Relaxed structures from a DFT study of As at the coincidence interface of Mo(001) with TiN(001)

They can include metastable forms and reference structures, such as a clean host or a free molecule. Learned potentials proposed many of the starting structures, and made any amorphous part.

A periodic cell (1 As and 127 Mo atoms), relaxed in r2SCAN:
128
Lattice="12.6031 0 0 0 12.6031 0 0 0 12.6031" pbc="T T T"
As 0 0.001 0
Mo 3.144 0 0.001
Mo 6.301 0 0
Mo 12.602 3.143 0
Mo 3.153 3.154 -0.001
Mo 6.3 3.151 0
Mo 9.447 3.155 0
Mo 0 6.302 0
Mo 3.15 6.302 0
Mo 6.301 6.302 0
Mo 9.452 6.302 0
Mo 3.155 9.449 -0.001
Mo 9.45 9.45 0
Mo 0.001 9.461 -0.001
Mo 6.302 9.453 -0.001
Mo 1.585 1.586 1.586
Mo 4.728 1.577 1.575
Mo 7.873 1.577 1.576
Mo 11.016 1.589 1.586
Mo 1.575 4.729 1.574
Mo 4.724 4.726 1.576
Mo 7.878 4.725 1.575
Mo 11.028 4.73 1.575
Mo 1.575 7.875 1.574
Mo 4.724 7.879 1.575
Mo 7.879 7.88 1.575
Mo 11.027 7.876 1.575
Mo 1.587 11.018 1.585
Mo 4.729 11.029 1.574
Mo 7.874 11.028 1.575
Mo 11.016 11.018 1.588
Mo -0.001 0.001 3.144
Mo 6.301 0.001 3.15
Mo 3.146 3.148 3.147
Mo 9.455 3.149 3.148
Mo 6.3 3.15 3.149
Mo 0 6.303 3.15
Mo 3.149 6.303 3.148
Mo 9.454 6.303 3.149
Mo 3.147 9.457 3.146
Mo 6.301 9.455 3.148
Mo 9.455 9.458 3.147
Mo 3.154 0.001 3.155
Mo 9.448 0.002 3.154
Mo -0.001 3.155 3.154
Mo 6.301 6.303 3.154
Mo 0 9.45 3.153
Mo 1.575 1.576 4.728
Mo 4.723 1.576 4.724
Mo 7.878 1.576 4.724
Mo 11.027 1.577 4.729
Mo 1.574 4.725 4.724
Mo 4.726 4.729 4.727
Mo 7.874 4.729 4.727
Mo 11.027 4.726 4.724
Mo 1.576 7.88 4.724
Mo 4.727 7.877 4.727
Mo 7.876 7.877 4.726
Mo 11.028 7.879 4.723
Mo 1.575 11.028 4.729
Mo 4.724 11.028 4.723
Mo 7.879 11.03 4.724
Mo 11.028 11.028 4.729
Mo 0 0.001 6.301
Mo 3.149 0 6.302
Mo 6.301 0.001 6.301
Mo 9.453 0.001 6.301
Mo 3.149 3.149 6.301
Mo 9.454 3.15 6.302
Mo 0 3.151 6.301
Mo 6.301 3.156 6.302
Mo 0 6.302 6.301
Mo 3.155 6.302 6.301
Mo 6.301 6.302 6.301
Mo 9.448 6.303 6.301
Mo 6.302 9.448 6.301
Mo 0 9.453 6.301
Mo 3.149 9.454 6.301
Mo 9.454 9.455 6.301
Mo 1.575 1.576 7.873
Mo 4.724 1.575 7.878
Mo 7.878 1.576 7.879
Mo 11.028 1.576 7.873
Mo 1.575 4.725 7.879
Mo 4.726 4.727 7.876
Mo 7.875 4.728 7.875
Mo 11.027 4.724 7.878
Mo 1.576 7.878 7.879
Mo 4.728 7.875 7.875
Mo 7.876 7.875 7.875
Mo 11.028 7.879 7.879
Mo 1.575 11.027 7.874
Mo 4.724 11.028 7.878
Mo 7.879 11.028 7.879
Mo 11.028 11.028 7.874
Mo 3.155 -0.001 9.449
Mo 9.449 0 9.448
Mo 0 3.154 9.449
Mo 6.301 6.301 9.448
Mo 0 9.449 9.449
Mo 0 0 9.459
Mo 6.302 0 9.453
Mo 3.147 3.147 9.455
Mo 6.302 3.149 9.454
Mo 9.456 3.147 9.456
Mo -0.001 6.301 9.453
Mo 3.148 6.301 9.453
Mo 9.453 6.301 9.454
Mo 3.148 9.455 9.455
Mo 6.302 9.454 9.453
Mo 9.456 9.456 9.456
Mo 1.587 1.586 11.015
Mo 4.729 1.576 11.027
Mo 7.873 1.575 11.028
Mo 11.015 1.586 11.018
Mo 1.576 4.729 11.027
Mo 4.724 4.724 11.028
Mo 7.879 4.725 11.027
Mo 11.028 4.729 11.028
Mo 1.575 7.874 11.028
Mo 4.725 7.879 11.028
Mo 7.879 7.878 11.027
Mo 11.028 7.875 11.028
Mo 1.586 11.015 11.016
Mo 4.73 11.027 11.027
Mo 7.875 11.027 11.027
Mo 11.017 11.018 11.017
Mo 9.459 0.001 12.601

A periodic cell (1 As and 128 Mo atoms), relaxed in r2SCAN:
129
Lattice="12.6031 0 0 0 12.6031 0 0 0 12.6031" pbc="T T T"
Mo 11.949 0.006 0.001
Mo 7.886 1.611 1.603
Mo 4.806 1.656 1.646
Mo 10.964 1.659 1.649
Mo 1.585 4.746 1.567
Mo 4.737 4.746 1.574
Mo 7.885 4.745 1.575
Mo 11.035 4.747 1.576
Mo 1.584 7.869 1.567
Mo 4.736 7.868 1.575
Mo 7.885 7.87 1.576
Mo 11.035 7.869 1.576
Mo 4.805 10.957 1.646
Mo 7.885 11.003 1.603
Mo 10.965 10.958 1.649
Mo 1.582 1.693 1.681
Mo 1.584 10.922 1.681
Mo 3.16 6.307 3.15
Mo 3.194 0.005 3.167
Mo 6.33 0.005 3.167
Mo 9.44 0.006 3.169
Mo 12.576 0.006 3.169
Mo 3.166 3.185 3.174
Mo 6.318 3.18 3.17
Mo 9.451 3.182 3.172
Mo 12.602 3.187 3.176
Mo 0.009 6.307 3.152
Mo 6.309 6.307 3.152
Mo 9.46 6.307 3.151
Mo 0 9.429 3.176
Mo 3.167 9.428 3.175
Mo 6.318 9.434 3.17
Mo 9.45 9.434 3.171
Mo 1.584 1.578 4.734
Mo 4.737 1.584 4.737
Mo 7.884 1.586 4.735
Mo 11.034 1.585 4.737
Mo 1.584 4.735 4.725
Mo 4.737 4.737 4.727
Mo 7.884 4.735 4.725
Mo 11.034 4.737 4.728
Mo 1.583 7.879 4.725
Mo 4.737 7.878 4.727
Mo 7.884 7.879 4.724
Mo 11.033 7.877 4.728
Mo 1.584 11.036 4.734
Mo 4.736 11.029 4.736
Mo 7.885 11.029 4.735
Mo 11.035 11.031 4.738
Mo 0.01 0.006 6.298
Mo 3.157 0.005 6.296
Mo 6.31 0.005 6.297
Mo 9.459 0.006 6.298
Mo 0.007 3.162 6.298
Mo 3.16 3.161 6.297
Mo 6.31 3.162 6.297
Mo 9.46 3.162 6.298
Mo 0.012 6.308 6.298
Mo 3.154 6.306 6.296
Mo 6.305 6.306 6.297
Mo 9.465 6.308 6.298
Mo 0.007 9.453 6.298
Mo 3.16 9.452 6.297
Mo 6.31 9.452 6.296
Mo 9.46 9.452 6.298
Mo 1.583 1.578 7.859
Mo 4.734 1.583 7.857
Mo 7.885 1.585 7.86
Mo 11.034 1.585 7.859
Mo 1.583 4.735 7.87
Mo 4.737 4.737 7.867
Mo 7.885 4.735 7.87
Mo 11.032 4.736 7.867
Mo 1.583 7.878 7.87
Mo 4.736 7.877 7.866
Mo 7.885 7.878 7.87
Mo 11.032 7.877 7.867
Mo 1.582 11.035 7.859
Mo 4.735 11.029 7.857
Mo 7.885 11.028 7.86
Mo 11.034 11.03 7.858
Mo 3.195 0.005 9.425
Mo 6.33 0.005 9.426
Mo 9.44 0.006 9.428
Mo 12.575 0.006 9.427
Mo 0 3.186 9.419
Mo 3.166 3.185 9.418
Mo 6.319 3.179 9.424
Mo 9.452 3.179 9.425
Mo 0.007 6.307 9.444
Mo 3.158 6.306 9.442
Mo 6.31 6.307 9.444
Mo 9.46 6.307 9.443
Mo 0 9.428 9.42
Mo 3.168 9.427 9.419
Mo 6.319 9.433 9.423
Mo 9.452 9.434 9.425
Mo 1.583 1.692 10.912
Mo 4.805 1.656 10.946
Mo 10.965 1.657 10.949
Mo 1.585 10.919 10.911
Mo 4.805 10.955 10.945
Mo 10.963 10.958 10.949
Mo 7.885 1.611 10.992
Mo 1.583 4.745 11.027
Mo 4.735 4.745 11.018
Mo 7.885 4.744 11.019
Mo 11.033 4.747 11.02
Mo 1.581 7.868 11.027
Mo 4.735 7.867 11.019
Mo 7.885 7.869 11.019
Mo 11.033 7.867 11.02
Mo 7.884 11.002 10.992
As 1.583 0.005 12.597
Mo 3.821 0.005 12.595
Mo 6.434 0.005 12.597
Mo 9.335 0.006 12.6
Mo 3.193 3.178 12.598
Mo 6.33 3.177 12.598
Mo 9.44 3.178 12.599
Mo 12.576 3.179 12.598
Mo 0.01 6.308 12.6
Mo 3.157 6.306 12.597
Mo 6.311 6.307 12.598
Mo 9.459 6.307 12.599
Mo 3.194 9.434 12.599
Mo 6.33 9.436 12.599
Mo 9.44 9.437 12.6
Mo 12.577 9.436 12.599

A periodic cell (1 As, 73 Mo, 36 N and 36 Ti atoms), relaxed in r2SCAN with the first 26 atoms held:
146
Lattice="6.3013 6.3013 0 -6.3013 6.3013 0 -0.3913 -0.3913 23.6406" pbc="T T T"
Ti 0.128 2.231 19.224
N -2.032 6.373 19.151
Ti 2.118 4.221 19.257
N -4.114 4.291 19.339
Ti 0.077 6.375 19.267
Ti -2.03 8.482 19.267
Ti 2.101 8.51 19.252
Ti 0.106 10.506 19.252
Ti -2.035 4.213 19.351
N 0.045 4.298 19.352
N 4.235 4.281 19.358
N 2.178 6.338 19.358
Ti -4.191 6.37 19.351
Ti 4.269 6.372 19.354
N 0.043 8.448 19.354
N -4.107 8.45 19.352
N 0.029 0.049 19.465
N -2.054 2.132 19.465
Mo -3.588 4.816 21.495
Mo -0.289 4.812 21.5
Mo 2.977 5.08 21.509
Mo -3.592 8.115 21.5
Mo -0.277 8.128 21.508
Mo -0.518 1.585 21.584
Mo 3.044 7.966 21.555
Mo -0.438 11.449 21.555
Mo 0.068 2.171 0.989
Mo -3.088 5.318 0.978
Mo 0.054 5.32 0.971
Mo 3.194 5.297 0.978
Mo -3.082 8.459 0.972
Mo 0.048 8.452 0.977
Mo 3.191 8.469 0.993
Mo 0.065 11.596 0.993
Mo -1.519 3.744 2.527
Mo 1.633 3.736 2.518
Mo -4.663 6.885 2.526
Mo -1.518 6.886 2.5
Mo 1.626 6.882 2.518
Mo -1.521 10.031 2.518
Mo 1.631 10.036 2.525
Mo 4.781 6.885 2.573
Mo 0.057 2.162 4.112
Mo -3.094 5.311 4.136
Mo 0.056 5.32 4.128
Mo 3.205 5.308 4.136
Mo -3.087 8.461 4.13
Mo 3.197 8.462 4.137
Mo 0.057 11.602 4.137
Mo 0.055 8.46 4.154
Mo -1.526 3.741 5.669
Mo 1.639 3.743 5.667
Mo -4.665 6.88 5.668
Mo -1.519 6.886 5.68
Mo 1.633 6.885 5.683
Mo 4.774 6.878 5.683
Mo -1.519 10.037 5.683
Mo 1.631 10.036 5.685
Mo 0.057 2.16 7.191
Mo -3.093 5.312 7.296
Mo 0.056 5.341 7.273
Mo 3.206 5.309 7.292
Mo -3.063 8.462 7.275
Mo 0.055 8.46 7.287
Mo 3.177 8.461 7.272
Mo 0.056 11.582 7.272
Mo -4.788 7.003 8.75
Mo -1.398 3.616 8.751
Mo 1.515 3.618 8.752
Mo -1.606 6.796 8.838
Mo 1.721 6.796 8.836
Mo 4.901 7.004 8.756
Mo -1.61 10.129 8.84
Mo 1.722 10.125 8.833
As 0.056 8.462 10.062
Mo 0.06 2.158 10.556
Mo 0.065 5.767 10.72
Mo -2.644 8.465 10.717
Mo 2.745 8.463 10.731
Mo 0.06 11.151 10.73
Mo -2.176 4.385 10.992
Mo 2.291 4.394 10.993
Mo -4.017 6.228 10.992
Mo 4.132 6.236 11
Ti 0.061 8.466 12.688
N 0.058 6.346 12.827
N -2.06 8.463 12.824
N 2.176 8.461 12.843
N 0.056 10.58 12.843
N 0.056 2.159 12.883
Ti 0.056 0.117 12.979
Ti -1.987 2.16 12.979
Ti 2.101 2.164 12.982
Ti -4.186 4.218 13.022
Ti 0.06 4.203 12.98
N -2.042 4.262 13.027
N 2.159 4.262 13.035
N -4.144 6.362 13.027
Ti -1.999 6.405 13.006
Ti 2.117 6.404 13.019
N 4.26 6.363 13.041
Ti -2.001 10.522 13.019
N -2.046 6.36 15.047
Ti 0.059 6.382 15.036
Ti -2.022 8.465 15.035
N 0.059 8.463 15
N -2.052 2.161 15.091
Ti 0.057 2.161 15.119
N -4.14 4.264 15.076
Ti -2.04 4.257 15.057
N 0.057 4.272 15.078
Ti 2.155 4.259 15.075
N 4.259 4.265 15.077
N -6.243 6.353 15.092
Ti -4.148 6.364 15.057
N 2.162 6.363 15.077
Ti 4.264 6.367 15.078
N -4.133 8.461 15.078
Ti 2.141 8.463 15.058
Ti 0.057 10.545 15.057
Ti 0.041 0.056 17.246
Ti -2.047 2.144 17.247
N 0.056 2.16 17.193
N -2.044 4.249 17.209
Ti -4.127 4.279 17.181
Ti 0.039 4.282 17.198
N 2.159 4.262 17.187
Ti 4.26 4.287 17.199
N -4.155 6.361 17.209
Ti -2.048 6.356 17.184
N 0.065 6.365 17.177
Ti 2.183 6.363 17.198
N 4.262 6.366 17.229
Ti -4.123 8.443 17.198
N -2.04 8.471 17.176
Ti 0.046 8.452 17.194
N 2.159 8.464 17.179
N 0.058 10.563 17.179
Mo -1.911 6.494 22.941
Mo 1.241 3.345 22.988
Mo -1.909 3.368 23.026
Mo -5.038 6.496 23.025
Mo 1.222 6.498 22.983
Mo -1.906 9.627 22.983
Mo 1.233 9.636 22.993
Mo 4.383 6.487 23.174

A periodic cell (1 As, 73 Mo, 36 N and 36 Ti atoms), relaxed in r2SCAN with the first 26 atoms held:
146
Lattice="6.3013 6.3013 0 -6.3013 6.3013 0 -0.3913 -0.3913 23.6406" pbc="T T T"
Ti 0.128 2.231 19.224
N -2.032 6.373 19.151
Ti 2.118 4.221 19.257
N -4.114 4.291 19.339
Ti 0.077 6.375 19.267
Ti -2.03 8.482 19.267
Ti 2.101 8.51 19.252
Ti 0.106 10.506 19.252
Ti -2.035 4.213 19.351
N 0.045 4.298 19.352
N 4.235 4.281 19.358
N 2.178 6.338 19.358
Ti -4.191 6.37 19.351
Ti 4.269 6.372 19.354
N 0.043 8.448 19.354
N -4.107 8.45 19.352
N 0.029 0.049 19.465
N -2.054 2.132 19.465
Mo -3.588 4.816 21.495
Mo -0.289 4.812 21.5
Mo 2.977 5.08 21.509
Mo -3.592 8.115 21.5
Mo -0.277 8.128 21.508
Mo -0.518 1.585 21.584
Mo 3.044 7.966 21.555
Mo -0.438 11.449 21.555
Mo 0.103 2.171 0.984
Mo -3.053 5.318 0.973
Mo 0.088 5.323 0.971
Mo 3.228 5.295 0.977
Mo -3.047 8.458 0.97
Mo 0.083 8.453 0.972
Mo 3.222 8.469 0.995
Mo 0.098 11.595 0.992
Mo -1.473 3.745 2.518
Mo 1.681 3.736 2.513
Mo -4.615 6.884 2.521
Mo -1.472 6.887 2.508
Mo 1.671 6.884 2.524
Mo -1.473 10.029 2.525
Mo 1.677 10.035 2.534
Mo 4.829 6.883 2.566
Mo 0.118 2.161 4.1
Mo -3.033 5.311 4.125
Mo 0.117 5.32 4.127
Mo 3.266 5.307 4.126
Mo -3.024 8.461 4.123
Mo 0.118 8.46 4.138
Mo 3.26 8.462 4.141
Mo 0.118 11.601 4.135
Mo -1.448 3.749 5.645
Mo 1.716 3.745 5.655
Mo -4.587 6.877 5.657
Mo -1.447 6.887 5.698
Mo 1.712 6.886 5.698
Mo 4.851 6.871 5.662
Mo -1.448 10.037 5.701
Mo 1.708 10.036 5.701
Mo 0.157 2.163 7.157
Mo -3.015 5.32 7.274
Mo 3.284 5.302 7.272
Mo 0.144 5.366 7.281
Mo -2.967 8.462 7.277
Mo 0.142 8.461 7.271
Mo 3.277 8.46 7.252
Mo 0.144 11.559 7.28
Mo 1.597 3.621 8.729
Mo -1.278 3.661 8.684
Mo -4.703 7.003 8.727
Mo 5.025 6.962 8.689
Mo -1.506 6.836 8.902
Mo 1.853 6.783 8.89
Mo -1.51 10.09 8.903
Mo 1.857 10.144 8.892
Mo 0.234 8.465 10.003
As 3.432 8.461 10.194
Mo 0.213 2.158 10.551
Mo -2.667 8.465 10.646
Mo 0.069 5.694 10.665
Mo 0.063 11.242 10.654
Mo -2.163 4.444 10.987
Mo 2.293 4.389 11.012
Mo -4.01 6.232 11.01
Mo 4.137 6.177 10.994
Ti 0.017 8.463 12.695
N 0.035 6.337 12.839
N -2.081 8.463 12.831
Ti -2.102 2.161 12.878
N 0.025 2.158 12.881
N 0.032 10.588 12.854
Ti 0.033 0.126 12.98
Ti 2.097 2.163 12.984
Ti -4.229 4.177 13.011
Ti 0.036 4.194 12.984
N -2.078 4.252 13.005
N 2.14 4.26 13.037
N -4.163 6.364 13.028
Ti -2.001 6.409 12.995
Ti 2.076 6.446 13.012
N 4.224 6.372 13.017
N 2.098 8.46 13.004
Ti -2.001 10.519 13.005
Ti -2.066 4.24 15.034
Ti -4.166 6.367 15.049
N -2.063 6.352 15.044
Ti 0.041 6.379 15.044
Ti -2.044 8.466 15.05
N 0.031 8.464 15.036
N 0.036 0.054 15.083
N -2.071 2.16 15.068
Ti 0.031 2.163 15.113
N 2.147 2.159 15.077
N -4.165 4.264 15.074
N 0.034 4.269 15.071
Ti 2.137 4.253 15.067
N 4.241 4.273 15.073
N 2.138 6.363 15.075
Ti 4.238 6.381 15.052
Ti 2.112 8.465 15.119
Ti 0.038 10.547 15.071
Ti 0.028 0.061 17.241
N 0.045 2.161 17.187
N -2.055 4.248 17.201
Ti -4.135 4.282 17.19
Ti 0.026 4.279 17.193
N 2.148 4.263 17.187
Ti 4.25 4.29 17.201
N -4.165 6.361 17.21
Ti -2.06 6.355 17.186
N 0.055 6.363 17.182
Ti 2.176 6.363 17.207
N 4.252 6.369 17.22
Ti -4.133 8.442 17.197
N -2.053 8.471 17.181
Ti 0.029 8.45 17.2
N 2.149 8.463 17.204
N 0.048 10.566 17.185
Ti -2.051 2.143 17.264
Mo -1.895 6.493 22.946
Mo 1.261 3.348 22.988
Mo -1.892 3.368 23.023
Mo -5.022 6.496 23.022
Mo 1.236 6.499 22.988
Mo -1.888 9.628 22.989
Mo 1.251 9.635 22.999
Mo 4.398 6.487 23.172

A periodic cell (1 As, 73 Mo, 36 N and 36 Ti atoms), relaxed in r2SCAN with the first 26 atoms held:
146
Lattice="6.3013 6.3013 0 -6.3013 6.3013 0 -0.3913 -0.3913 23.6406" pbc="T T T"
Ti 0.128 2.231 19.224
N -2.032 6.373 19.151
Ti 2.118 4.221 19.257
N -4.114 4.291 19.339
Ti 0.077 6.375 19.267
Ti -2.03 8.482 19.267
Ti 2.101 8.51 19.252
Ti 0.106 10.506 19.252
Ti -2.035 4.213 19.351
N 0.045 4.298 19.352
N 4.235 4.281 19.358
N 2.178 6.338 19.358
Ti -4.191 6.37 19.351
Ti 4.269 6.372 19.354
N 0.043 8.448 19.354
N -4.107 8.45 19.352
N 0.029 0.049 19.465
N -2.054 2.132 19.465
Mo -3.588 4.816 21.495
Mo -0.289 4.812 21.5
Mo 2.977 5.08 21.509
Mo -3.592 8.115 21.5
Mo -0.277 8.128 21.508
Mo -0.518 1.585 21.584
Mo 3.044 7.966 21.555
Mo -0.438 11.449 21.555
Mo 0.068 2.138 0.986
Mo -3.088 5.284 0.974
Mo 0.055 5.291 0.971
Mo 3.195 5.263 0.975
Mo -3.079 8.424 0.971
Mo 0.047 8.418 0.969
Mo 3.187 8.435 0.993
Mo 0.064 11.561 0.99
Mo -1.522 3.696 2.518
Mo 1.634 3.689 2.51
Mo -4.663 6.835 2.521
Mo -1.518 6.839 2.508
Mo 1.624 6.836 2.523
Mo -1.522 9.982 2.524
Mo 1.628 9.987 2.533
Mo 4.78 6.835 2.568
Mo 0.057 2.1 4.101
Mo -3.097 5.249 4.125
Mo 3.205 5.246 4.126
Mo 0.055 5.255 4.132
Mo -3.086 8.399 4.127
Mo 0.054 8.395 4.136
Mo 3.195 8.399 4.135
Mo 0.055 11.538 4.131
Mo -1.532 3.663 5.645
Mo 1.644 3.665 5.643
Mo -4.664 6.8 5.657
Mo -1.522 6.807 5.696
Mo 1.631 6.806 5.698
Mo 4.769 6.799 5.673
Mo -1.519 9.965 5.701
Mo 1.628 9.962 5.703
Mo 0.055 2.06 7.157
Mo -3.101 5.232 7.274
Mo 0.055 5.239 7.254
Mo 3.212 5.23 7.273
Mo -3.042 8.372 7.28
Mo 0.053 8.37 7.268
Mo 3.151 8.372 7.279
Mo 0.056 11.485 7.277
Mo -1.446 3.494 8.683
Mo 1.557 3.494 8.684
Mo -4.785 6.92 8.727
Mo 4.898 6.922 8.733
Mo -1.62 6.667 8.895
Mo 1.731 6.665 8.891
Mo -1.573 10.027 8.9
Mo 1.684 10.026 8.897
Mo 0.056 8.297 10.006
As 0.056 5.082 10.191
Mo 0.053 1.997 10.548
Mo 0.058 11.18 10.647
Mo -2.726 8.455 10.65
Mo 2.829 8.454 10.662
Mo -2.231 4.379 10.986
Mo 2.346 4.386 10.987
Mo -4.02 6.222 11.011
Mo 4.133 6.227 11.018
Ti 0.061 8.508 12.694
N -2.067 8.486 12.836
N 0.056 2.188 12.88
Ti 0.062 4.317 12.884
N 2.184 8.485 12.853
N 0.057 10.601 12.85
Ti 0.057 0.121 12.982
Ti -1.977 2.184 12.98
Ti 2.091 2.187 12.982
Ti -4.19 4.219 13.008
N -2.033 4.297 13.004
N 2.15 4.297 13.012
N -4.146 6.381 13.028
Ti -1.955 6.448 13.001
N 0.06 6.427 12.988
Ti 2.078 6.447 13.012
N 4.262 6.382 13.041
Ti -1.997 10.521 13.004
Ti -2.024 4.282 15.032
N -2.044 6.384 15.045
Ti -2.024 8.484 15.046
N 0.06 8.491 15.035
N 0.058 0.073 15.091
N -2.049 2.182 15.083
Ti 0.058 2.188 15.114
N 2.167 2.181 15.069
N -4.132 4.282 15.073
N 0.057 4.289 15.054
Ti 2.141 4.283 15.052
N 4.252 4.283 15.073
Ti -4.153 6.38 15.05
Ti 0.063 6.409 15.099
N 2.162 6.386 15.075
Ti 4.267 6.383 15.069
Ti 2.141 8.484 15.069
Ti 0.058 10.565 15.075
Ti 0.041 0.067 17.246
Ti -2.043 2.155 17.241
N 0.057 2.171 17.186
Ti -4.123 4.289 17.184
N -2.042 4.26 17.2
Ti 0.039 4.287 17.213
N 2.157 4.273 17.178
Ti 4.258 4.299 17.2
N -4.155 6.371 17.209
Ti -2.051 6.364 17.191
N 0.065 6.375 17.201
Ti 2.187 6.373 17.207
N 4.264 6.377 17.229
Ti -4.126 8.456 17.193
N -2.042 8.481 17.183
Ti 0.046 8.466 17.201
N 2.162 8.474 17.185
N 0.059 10.576 17.184
Mo -1.912 6.475 22.945
Mo 1.24 3.328 22.985
Mo -1.909 3.353 23.024
Mo -5.038 6.479 23.024
Mo 1.221 6.48 22.985
Mo -1.907 9.61 22.986
Mo 1.233 9.618 22.997
Mo 4.382 6.47 23.173

A periodic cell (1 As, 74 Mo, 36 N and 36 Ti atoms), relaxed in r2SCAN with the first 26 atoms held:
147
Lattice="6.3013 6.3013 0 -6.3013 6.3013 0 -0.3913 -0.3913 23.6406" pbc="T T T"
Ti 0.128 2.231 19.224
N -2.032 6.373 19.151
Ti 2.118 4.221 19.257
N -4.114 4.291 19.339
Ti 0.077 6.375 19.267
Ti -2.03 8.482 19.267
Ti 2.101 8.51 19.252
Ti 0.106 10.506 19.252
Ti -2.035 4.213 19.351
N 0.045 4.298 19.352
N 4.235 4.281 19.358
N 2.178 6.338 19.358
Ti -4.191 6.37 19.351
Ti 4.269 6.372 19.354
N 0.043 8.448 19.354
N -4.107 8.45 19.352
N 0.029 0.049 19.465
N -2.054 2.132 19.465
Mo -3.588 4.816 21.495
Mo -0.289 4.812 21.5
Mo 2.977 5.08 21.509
Mo -3.592 8.115 21.5
Mo -0.277 8.128 21.508
Mo -0.518 1.585 21.584
Mo 3.044 7.966 21.555
Mo -0.438 11.449 21.555
Mo -3.087 5.365 0.947
Mo 0.052 5.372 0.947
Mo -3.081 8.508 0.947
Mo 0.069 2.22 0.961
Mo 3.191 5.343 0.95
Mo 0.048 8.501 0.951
Mo 3.188 8.518 0.966
Mo 0.066 11.642 0.969
Mo -1.52 3.812 2.489
Mo 1.631 3.804 2.481
Mo -4.66 6.954 2.483
Mo -1.515 6.954 2.473
Mo 1.623 6.952 2.489
Mo 4.779 6.954 2.531
Mo -1.519 10.095 2.485
Mo 1.63 10.101 2.493
Mo 0.056 2.253 4.06
Mo -3.095 5.399 4.074
Mo 0.056 5.405 4.085
Mo 3.205 5.396 4.073
Mo -3.086 8.548 4.083
Mo 0.053 8.546 4.097
Mo 3.196 8.55 4.089
Mo 0.058 11.694 4.09
Mo -1.529 3.855 5.609
Mo 1.643 3.856 5.606
Mo -4.666 7.003 5.593
Mo -1.515 6.993 5.645
Mo 1.628 6.992 5.646
Mo 4.775 7.002 5.61
Mo -1.516 10.159 5.627
Mo 1.628 10.157 5.628
Mo 0.058 2.331 7.11
Mo -3.107 5.421 7.181
Mo 3.222 5.419 7.175
Mo 0.057 5.463 7.235
Mo -3.018 8.615 7.205
Mo 0.054 8.6 7.216
Mo 3.132 8.617 7.2
Mo 0.058 11.749 7.184
Mo -4.634 7.249 8.594
Mo 4.744 7.254 8.599
Mo -1.418 3.766 8.717
Mo 1.537 3.767 8.715
Mo -1.727 6.804 8.795
Mo 1.843 6.809 8.789
Mo -1.553 10.319 8.817
Mo 1.667 10.311 8.816
Mo 0.052 8.171 9.897
As -6.247 6.048 9.993
Mo 0.056 2.411 10.552
Mo 0.069 5.753 10.787
Mo 2.594 8.539 10.835
Mo -2.491 8.566 10.816
Mo -2.205 4.359 11.024
Mo 2.315 4.363 11.027
Mo -3.926 6.221 10.979
Mo 4.039 6.231 10.992
Mo 0.058 10.271 11.114
Ti -6.245 6.32 12.84
N 0.056 2.11 12.887
N 0.059 6.267 12.88
Ti 0.061 8.344 12.889
N -2.072 8.412 12.937
Ti -1.984 2.116 12.988
Ti 2.1 2.117 12.989
Ti 0.059 4.17 13.001
N -4.15 6.319 13.019
N 4.267 6.32 13.035
Ti -2.012 6.363 13.016
Ti 2.131 6.359 13.029
N 2.189 8.41 12.958
Ti -2.017 10.49 13.046
Ti -4.17 4.185 13.051
N -2.038 4.219 13.061
N 2.154 4.22 13.07
N 0.057 10.503 13.133
N -2.045 2.126 15.1
Ti 0.058 2.116 15.127
N -4.137 4.231 15.117
Ti -2.036 4.224 15.086
N 0.057 4.228 15.096
Ti 2.152 4.226 15.104
N -6.244 6.335 15.077
Ti -4.163 6.328 15.057
N -2.053 6.329 15.067
Ti 0.06 6.332 15.054
N 2.169 6.33 15.098
Ti 4.278 6.33 15.079
N -4.141 8.426 15.086
Ti -2.041 8.436 15.066
N 0.059 8.418 15.066
Ti 2.156 8.432 15.091
N -2.046 10.532 15.116
Ti 0.058 10.526 15.121
N 0.057 2.142 17.193
N -2.043 4.233 17.223
N 2.157 4.245 17.2
Ti -4.119 4.268 17.219
Ti 0.035 4.265 17.213
Ti 4.257 4.28 17.236
N -4.158 6.346 17.213
Ti -2.053 6.337 17.199
N 0.066 6.346 17.189
Ti 2.19 6.346 17.221
N 4.266 6.353 17.232
Ti -4.126 8.423 17.206
Ti 0.045 8.428 17.211
N 2.162 8.446 17.197
N -2.044 8.454 17.194
N 0.058 10.55 17.21
Ti 0.038 0.049 17.282
Ti -2.044 2.124 17.256
Mo -1.913 6.517 22.926
Mo -1.909 3.391 23.007
Mo 1.246 3.371 22.97
Mo -5.036 6.521 23.007
Mo 1.221 6.522 22.97
Mo -1.905 9.648 22.971
Mo 1.23 9.661 22.981
Mo 4.383 6.509 23.155
